Computed values

formula, system, method, remark, ⁷¹Ga QCC (C_Q) [MHz]
a-InGaZnO4 obtained at a quenching rate of 270 K ps⁻¹, "Ga atom (bonded to 4 O; 2.54 Å from the defect) at an O vacancy holding one H (charge +1; as H on metal; the missing O was bonded to 1 In and 3 Zn; nearest metals Zn at 1.9 Å, Zn at 2.3 Å, In at 2.6 Å, Zn at 2.9 Å and Ga at 3.2 Å)", HSE06 on r2SCAN geometries, "such values missed their lab check; a learned potential made the glass; includes a lasting rearrangement of the glass; the sign means little, as η is near 1", -18.8